Computed values

| formula | space group | theory | result |
|---|---|---|---|
| Li2LaAtO6 | R-3 | DFT (r2SCAN) | formation energy from the elements -1.7 eV atom⁻¹ |
| YPd6In5 | Cmmm | DFT (r2SCAN) | imaginary dielectric function ε_2 (interband only) at 0.5 eV 60; imaginary dielectric function ε_2 (interband only) at 0.75 eV 41; imaginary dielectric function ε_2 (interband only) at 1 eV 33; imaginary dielectric function ε_2 (interband only) at 1.25 eV 16; imaginary dielectric function ε_2 (interband only) at 1.5 eV 13; imaginary dielectric function ε_2 (interband only) at 2 eV 14 |
| K2Al2H2O3 | C2/m | DFT (r2SCAN) | cell volume per atom 15 Å³ per atom |
| VCr2C2 | Cmcm | DFT (r2SCAN) | magnitude of e²qQ/h at the Cr site 9.75 MHz; frequency of the uppermost Cr NQR line 5.09 MHz |
| Na2CdPdF6 | P2_1/c | DFT (r2SCAN) | energy separation between the two highest valence bands 0.00 eV |
| Cd2Sn2SbP3 | C2 | r²SCAN+rVV10 | effective mass of electrons at an angle of 10° to the normal of the (100) plane 0.055 m_0; b-axis electron effective mass 0.061 m_0; effective mass m_n* for electrons 10° away from the c axis 0.069 m_0 |
| ordered PdIn0.75Al0.25 | P4/mmm | DFT (r2SCAN) | Pd 4d orbital occupancy per atom 9.4; palladium 4d band centre (filled states only, Fermi level at zero) -3.50 eV; In 5s orbital occupancy per atom 1.0; indium 5s band centre (filled states only, Fermi level at zero) -6.83 eV; In 5p orbital occupancy per atom 2.1; indium 5p band centre (filled states only, Fermi level at zero) -3.96 eV |
| CoTiSe4 | P2/m | r²SCAN+rVV10 | Fermi-level DOS projected onto Co 3d orbitals (per eV per Co atom) 0.77; Fermi-level DOS projected onto Ti 3d orbitals (per eV per Ti atom) 0.26; Fermi-level DOS projected onto Se 4p orbitals (per eV per Se atom) 0.41 |
| Nb2RhPt6 | C2/m | DFT (r2SCAN) | imaginary dielectric function ε_2 (interband only) at 0.5 eV 77; imaginary dielectric function ε_2 (interband only) at 0.75 eV 66; imaginary dielectric function ε_2 (interband only) at 1 eV 56; imaginary dielectric function ε_2 (interband only) at 1.25 eV 58; imaginary dielectric function ε_2 (interband only) at 1.5 eV 43; imaginary dielectric function ε_2 (interband only) at 2 eV 32 |
| Sc6Si2Se3S | C2/m | DFT (r2SCAN) | formation energy from the elements -1.6 eV atom⁻¹ |
| L21 Mn2VSi | - | r²SCAN + SOC | m_orb(Mn) for M ∥ a 0.016 μB; m_orb(V) for M ∥ a -0.008 μB |
| Sc2CoCu | P4/mmm | DFT (r2SCAN) | Sc 3d orbital occupancy per atom 2.0; scandium 3d band centre (filled states only, Fermi level at zero) -1.86 eV; Co 3d orbital occupancy per atom 7.9; cobalt 3d band centre (filled states only, Fermi level at zero) -1.96 eV; Cu 3d orbital occupancy per atom 9.7; copper 3d band centre (filled states only, Fermi level at zero) -3.48 eV |
| Fr2Pb3I8 | C2/m | r²SCAN+rVV10 | hull distance 59 meV/atom; density ρ 5.09 g/cc; ΔH_f (incl. SOC) -0.946 eV atom⁻¹ |
| Li8PoO6 | R-3 | DFT (r2SCAN) | bandgap (r2SCAN, SOC not included) 3.63 eV |
| Ag5Al | Cm | DFT (r2SCAN) | imaginary dielectric function ε_2 (interband only) at 0.5 eV 107; imaginary dielectric function ε_2 (interband only) at 0.75 eV 72; imaginary dielectric function ε_2 (interband only) at 1 eV 44; imaginary dielectric function ε_2 (interband only) at 1.25 eV 28; imaginary dielectric function ε_2 (interband only) at 1.5 eV 22; imaginary dielectric function ε_2 (interband only) at 2 eV 9.3 |
| ordered GaSb0.125As0.875 | F-43m | DFT (r2SCAN) | bulk elastic modulus 69 GPa |
| Ca3Au2Ge4 | C2/m | DFT (r2SCAN) | elastic stiffness C44 34.2 GPa; elastic stiffness C55 39.9 GPa; elastic stiffness C66 34.0 GPa; elastic stiffness C15 -17.7 GPa; elastic stiffness C25 -20.7 GPa; elastic stiffness C35 -24.6 GPa |
| Ca3YMn3O3(BO3)4 | Pm | hybrid DFT (HSE06) | theoretical minimum direct band gap 3.30 eV |
| Zr4Co2In3Ga2 | P2/m | DFT (r2SCAN) | magnitude of e²qQ/h at the Ga site 27.4 MHz; frequency of the uppermost Ga NQR line 13.7 MHz |
| KHf4CN4 | R-3m | DFT (r2SCAN) | imaginary dielectric function ε_2 (interband only) at 3 eV 3.1; imaginary dielectric function ε_2 (interband only) at 5 eV 6.0 |
| Bi6CoO8(SO4)2 | C2 | r²SCAN+U | magnitude of e²qQ/h at the S site 3.68 MHz; frequency of the uppermost S NQR line 2.06 MHz |
| InSb4Te7 | P-3m1 | r²SCAN+rVV10 | ρλ product along the least favorable axis 178 ×10⁻¹⁶ Ω m² |
| SrIrGa3 | Cmcm | DFT (r2SCAN) | L* 81; CIELAB a* 0.00; b* coordinate in CIELAB colour space 7; chroma C* 7 |
| TaNb2B6 | P6/mmm | DFT (r2SCAN) | plasma frequency 8.36 eV; root-mean-square Fermi velocity 8.73 ×10⁵ m/s; product of electrical resistivity ρ and carrier mean free path λ 6.47 ×10⁻¹⁶ Ω m²; ω_p,min 7.99 eV; largest principal plasma frequency 8.53 eV; resistivity–mean free path product along the best axis 6.12 ×10⁻¹⁶ Ω m² |